{"compound": "MoSSe", "system": "atomically thin sheet", "method": "DFT (PBE)", "remark": "doubtful", "ionization energy [eV]": 5.9}
{"compound": "MgP₂S₆Sn", "system": "atomically thin sheet, under an in-plane biaxial strain of +1.6%", "method": "HSE06@PBE", "ionization energy [eV]": 6.3}
{"compound": "MoS₂ (molybdenum sulfide)", "system": "atomically thin sheet", "method": "DFT (PBEsol)", "ionization energy [eV]": 5.9}
{"compound": "InS (indium sulfide)", "system": "atomically thin sheet, -0.75% in-plane uniaxial strain perpendicular to the shortest lattice vector", "method": "DFT (PBE)", "ionization energy [eV]": 6.4}
{"compound": "ClScTe", "system": "atomically thin sheet", "method": "DFT (r2SCAN)", "ionization energy [eV]": 7.3}
{"compound": "BrCuTe₂", "system": "atomically thin sheet, in the unit cell of CuTe₂Cl", "method": "DFT (PBEsol)", "ionization energy [eV]": 5.0}
{"compound": "ZrSnS₄ (zirconium tin sulfide)", "system": "atomically thin sheet, in the unit cell of ZrSnSe₄", "method": "DFT-LDA", "ionization energy [eV]": 6.8}
{"compound": "MoTe₂ (molybdenum telluride)", "system": "atomically thin sheet, under an in-plane biaxial strain of +2.4%", "method": "rSCAN", "ionization energy [eV]": 5.2}
{"compound": "TiS₂ (titanium sulfide)", "system": "atomically thin sheet", "method": "DFT (PBE)", "ionization energy [eV]": 5.8}
{"compound": "PbBi2Te4", "system": "sheet", "method": "HSE06@PBE", "ionization energy [eV]": 5.5}
{"compound": "Hf₂Zr₃S₁₀ (hafnium zirconium sulfide)", "system": "atomically thin sheet, under an in-plane biaxial strain of -2.4%", "method": "DFT (PBE)", "ionization energy [eV]": 6.3}
{"compound": "PbSnCl₄ (lead tin chloride)", "system": "atomically thin sheet", "method": "DFT (r2SCAN)", "ionization energy [eV]": 7.0}
{"compound": "AuHO2", "system": "sheet, -0.75% uniaxial strain along a shortest lattice vector", "method": "DFT-LDA", "remark": "doubtful", "ionization energy [eV]": 6.2}
{"compound": "W2S3Se", "system": "sheet, on the lattice of Re2S3Se", "method": "hybrid DFT (HSE06)", "remark": "doubtful", "ionization energy [eV]": 6.0}
{"compound": "AlN₂P", "system": "atomically thin sheet, under an in-plane biaxial strain of +0.8%", "method": "PBE+D4", "ionization energy [eV]": 5.9}
{"compound": "GeSb₂Se₂Te₂", "system": "atomically thin sheet", "method": "HSE06@PBE", "remark": "doubtful", "ionization energy [eV]": 4.9}